{"compound": "monoclinic hafnia", "space_group": "P2_1/c, no. 14", "system": "F_O–In_Hf center, charge +1, spin 1/2, on the O site with 3 Hf at a mean 2.08 Å, about C1 symmetry, nucleus: O with 3 Hf at 2.04 to 2.19 Å, 2.77 Å from the atom with the most spin", "method": "HSE06", "¹⁷O isotropic hyperfine coupling constant [MHz]": -8.30, "anisotropic ¹⁷O hyperfine coupling constant b (A∥ = a + 2b) [MHz]": -8.05, "spin density integrated over the atom's Voronoi cell [electrons]": 0.045, "net s-electron spin within the atom's projector augmented-wave sphere [electrons]": 0.001, "local p-channel spin population (PAW-sphere projection) [electrons]": 0.041}
{"compound": "alpha-Al2O3", "space_group": "R-3c", "system": "Hf on Al's site next to a vacancy of Al, charge -1, spin 1/2, about C1 symmetry, nucleus: O with 4 Al at 1.86 to 2.02 Å, 2.5 Å from the atom with the most spin", "method": "r2SCAN on HSE06 geometries", "remark": "in a test radical the isotropic part was over 25% off the all-electron value", "¹⁷O isotropic hyperfine coupling constant [MHz]": -20.4, "anisotropic ¹⁷O hyperfine coupling constant b (A∥ = a + 2b) [MHz]": -20.8}
{"compound": "monoclinic zirconium dioxide", "system": "Al_Zr–Va_O center, charge 0, spin 1/2, on the O site with 3 Zr at a mean 2.09 Å, about C1 symmetry, nucleus: O with 1 Al at 1.92 Å and 2 Zr at 2.04 to 2.07 Å, 3.7 Å from the atom with the most spin", "method": "PBEsol on HSE06 geometries", "¹⁷O isotropic hyperfine coupling constant [MHz]": -12.4, "anisotropic ¹⁷O hyperfine coupling constant b (A∥ = a + 2b) [MHz]": -2.03, "spin density integrated over the atom's Voronoi cell [electrons]": 0.035}